DFT results

intermetallic V₅Al (Cmmm) was studied in MACE-MPA-0 (machine-learned potential), where its shear modulus (Hill average) equals 55.74 GPa, its Young's modulus (Hill average) equals 149.5 GPa, its Poisson's ratio (Hill average) equals 0.341, its longitudinal speed of sound in a polycrystal equals 6.338 km/s, its transverse speed of sound in a polycrystal equals 3.113 km/s and its elastic Debye temperature equals 436.5 K.

intermetallic Sr₂MgSn (Fm3̄m) was studied in GGA-PBEsol, where its shear modulus (Hill average) equals 17.11 GPa, its Young's modulus (Hill average) equals 42.86 GPa, its elastic constant C11 equals 38.99 GPa, its elastic constant C12 equals 23.83 GPa, its elastic constant C44 equals 29.24 GPa and its Poisson's ratio (Hill average) equals 0.253.

intermetallic Pt₂Pd₉Cu (P4/mmm) was studied in PET-MAD-S 1.6 (machine-learned potential), where its shear modulus (Hill average) equals 48.41 GPa, its Young's modulus (Hill average) equals 133.4 GPa, its elastic constant C11 equals 218.3 GPa, its elastic constant C12 equals 163.8 GPa, its elastic constant C13 equals 162.8 GPa and its elastic constant C33 equals 223.4 GPa.

Within GFN1-xTB (tight binding), Ga₅NP₄ (Imm2) is found to have a shear modulus (Hill average) of 39.86 GPa, a Young's modulus (Hill average) of 100.6 GPa, a Poisson's ratio (Hill average) of 0.262, a Vickers hardness (empirical estimate) of 6.019 GPa, a longitudinal speed of sound in a polycrystal of 5.601 km/s and a transverse speed of sound in a polycrystal of 3.179 km/s.

HfZr₅O₆ (hafnium zirconium oxide) (P6̄2m) was studied in GGA-PBEsol, where its shear modulus (Hill average) equals 127.0 GPa, its Young's modulus (Hill average) equals 318.6 GPa, its elastic constant C11 equals 364.2 GPa, its elastic constant C12 equals 110.9 GPa, its elastic constant C13 equals 153.7 GPa and its elastic constant C33 equals 380.7 GPa.

Within PET-OMat-S (machine-learned potential), intermetallic Pt₅PdCo₆ (Immm) is found to have a shear modulus (Hill average) of 95.77 GPa, a Young's modulus (Hill average) of 237.6 GPa, a highest zone-centre vibration of the computed cell of 233.9 cm⁻¹, a Poisson's ratio (Hill average) of 0.241, a longitudinal speed of sound in a polycrystal of 4.351 km/s and a transverse speed of sound in a polycrystal of 2.543 km/s.

In2AlAs2Sb (I-4m2) was studied in PET-OMat-S (machine-learned potential), where its shear modulus (Hill average) equals 24.29 GPa, its Young's modulus (Hill average) equals 62.58 GPa, its elastic constant C11 equals 86.16 GPa, its elastic constant C12 equals 24.20 GPa, its elastic constant C13 equals 38.33 GPa and its elastic constant C33 equals 68.84 GPa.

Zr₃CP (Cmcm) was studied in PET-MAD-S 1.6 (machine-learned potential), where its shear modulus (Hill average) equals 92.85 GPa, its Young's modulus (Hill average) equals 228.7 GPa, its Poisson's ratio (Hill average) equals 0.231, its longitudinal speed of sound in a polycrystal equals 6.486 km/s, its transverse speed of sound in a polycrystal equals 3.834 km/s and its elastic Debye temperature equals 495.2 K.

Within MACE-MPA-0 (machine-learned potential), Ag6SnSb (P-6m2) is found to have a shear modulus (Hill average) of 17.87 GPa, a Young's modulus (Hill average) of 49.22 GPa, a highest zone-centre vibration of the computed cell of 129.2 cm⁻¹, an energy of mixing from Ag3Sn and Ag3Sb in the P63/mmc structure of -0.120 meV/atom, a Poisson's ratio (Hill average) of 0.377 and a longitudinal speed of sound in a polycrystal of 3.121 km/s.

Within SevenNet-l3i5 (machine-learned potential), intermetallic MnCo₅ (Amm2) is found to have a shear modulus (Hill average) of 100.3 GPa, a Young's modulus (Hill average) of 228.5 GPa, a highest zone-centre vibration of the computed cell of 334.9 cm⁻¹, a Poisson's ratio (Hill average) of 0.139, a longitudinal speed of sound in a polycrystal of 5.106 km/s and a transverse speed of sound in a polycrystal of 3.305 km/s.

Within PET-MAD-S 1.6 (machine-learned potential), Zr₄Sb₂AsP (P3̄m1) is found to have a shear modulus (Hill average) of 57.53 GPa, a Young's modulus (Hill average) of 146.6 GPa, an elastic constant C11 of 156.7 GPa, an elastic constant C12 of 70.77 GPa, an elastic constant C13 of 90.68 GPa and an elastic constant C33 of 158.5 GPa.

Within PET-OMAD-S (machine-learned potential), intermetallic VGa₂Al₈ (P1̄) is found to have a shear modulus (Hill average) of 34.15 GPa, a Young's modulus (Hill average) of 90.34 GPa, a Poisson's ratio (Hill average) of 0.323, a longitudinal speed of sound in a polycrystal of 5.776 km/s, a transverse speed of sound in a polycrystal of 2.955 km/s and an elastic Debye temperature of 393.8 K.

SrCaAuN (strontium calcium gold nitride) (Cmcm) was studied in GGA-PBEsol, where its shear modulus (Hill average) equals 33.17 GPa, its Young's modulus (Hill average) equals 83.71 GPa, its Poisson's ratio (Hill average) equals 0.262, its longitudinal speed of sound in a polycrystal equals 3.916 km/s, its transverse speed of sound in a polycrystal equals 2.225 km/s and its elastic Debye temperature equals 267.0 K.

CuAl2AsSe2 (F222) was studied in PET-OMat-S (machine-learned potential), where its shear modulus (Hill average) equals 31.83 GPa, its Young's modulus (Hill average) equals 82.11 GPa, its Poisson's ratio (Hill average) equals 0.290, its longitudinal speed of sound in a polycrystal equals 5.008 km/s, its transverse speed of sound in a polycrystal equals 2.725 km/s and its elastic Debye temperature equals 320.0 K.

Within MACE-MPA-0 (machine-learned potential), Al2GeTe (I-42d) is found to have a shear modulus (Hill average) of 21.85 GPa, a Young's modulus (Hill average) of 57.32 GPa, an elastic constant C11 of 70.70 GPa, an elastic constant C12 of 43.05 GPa, an elastic constant C13 of 40.43 GPa and an elastic constant C33 of 67.03 GPa.

Within GGA-PBEsol, SrCaHgAs₂ (strontium calcium mercury arsenide) (Cmc2₁) is found to have a shear modulus (Hill average) of 29.27 GPa, a Young's modulus (Hill average) of 72.62 GPa, a Poisson's ratio (Hill average) of 0.240, a longitudinal speed of sound in a polycrystal of 3.725 km/s and a transverse speed of sound in a polycrystal of 2.177 km/s.

Ca₆SeTe₅ (C2/m) was studied in PET-OMat-S (machine-learned potential), where its shear modulus (Hill average) equals 24.53 GPa, its Young's modulus (Hill average) equals 60.64 GPa, its Poisson's ratio (Hill average) equals 0.236, its longitudinal speed of sound in a polycrystal equals 4.122 km/s, its transverse speed of sound in a polycrystal equals 2.423 km/s and its elastic Debye temperature equals 252.6 K.

InGa₄P₅ (indium gallium phosphide) (R3m) was studied in PET-OMat-S (machine-learned potential), where its shear modulus (Hill average) equals 43.80 GPa, its Young's modulus (Hill average) equals 109.0 GPa, its elastic constant C11 equals 134.6 GPa, its elastic constant C12 equals 41.50 GPa, its elastic constant C13 equals 34.38 GPa and its elastic constant C33 equals 151.8 GPa.

Within PET-OMat-S (machine-learned potential), Co₈FeWVTi (Cm) is found to have a shear modulus (Hill average) of 110.8 GPa, a Young's modulus (Hill average) of 276.0 GPa, a highest zone-centre vibration of the computed cell of 291.4 cm⁻¹, an energy of mixing from TiVWCo9 and TiVWFe9 in the R3m structure of 0.783 meV/atom, a Poisson's ratio (Hill average) of 0.246 and a longitudinal speed of sound in a polycrystal of 5.772 km/s.

SbTeSe (C2/m) was studied in GGA-PBEsol, where its shear modulus (Hill average) equals 11.03 GPa, its Young's modulus (Hill average) equals 28.35 GPa, its Poisson's ratio (Hill average) equals 0.285, its longitudinal speed of sound in a polycrystal equals 2.430 km/s, its transverse speed of sound in a polycrystal equals 1.333 km/s and its elastic Debye temperature equals 143.5 K.

Within PET-OMat-S (machine-learned potential), intermetallic MnCo₂Pd₃Ni₉ (Cm) is found to have a shear modulus (Hill average) of 78.74 GPa, a Young's modulus (Hill average) of 206.8 GPa, a highest zone-centre vibration of the computed cell of 283.8 cm⁻¹, an energy of mixing from CoPdNi3 and MnPdNi3 in the R3m structure of -11.12 meV/atom, a Poisson's ratio (Hill average) of 0.313 and a longitudinal speed of sound in a polycrystal of 5.543 km/s.

MnFeAu4Pd3 (Cm) was studied in PET-OMat-S (machine-learned potential), where its shear modulus (Hill average) equals 39.89 GPa, its Young's modulus (Hill average) equals 109.1 GPa, its highest zone-centre vibration of the computed cell equals 179.4 cm⁻¹, its energy of mixing from Mn2Au4Pd3 and Fe2Au4Pd3 in the C2/m structure equals 1.040 meV/atom, its Poisson's ratio (Hill average) equals 0.368 and its longitudinal speed of sound in a polycrystal equals 3.696 km/s.

intermetallic Co₂AgAl₃ (P4/mmm) was studied in SevenNet-l3i5 (machine-learned potential), where its shear modulus (Hill average) equals 33.69 GPa, its Young's modulus (Hill average) equals 92.26 GPa, its elastic constant C11 equals 196.8 GPa, its elastic constant C12 equals 116.0 GPa, its elastic constant C13 equals 90.50 GPa and its elastic constant C33 equals 122.1 GPa.

Sr₃BiO₆ (strontium bismuth oxide) (R3̄) was studied in MACE-MPA-0 (machine-learned potential), where its shear modulus (Hill average) equals 34.64 GPa, its Young's modulus (Hill average) equals 88.92 GPa, its elastic constant C11 equals 135.9 GPa, its elastic constant C12 equals 55.91 GPa, its elastic constant C13 equals 36.57 GPa and its elastic constant C33 equals 99.17 GPa.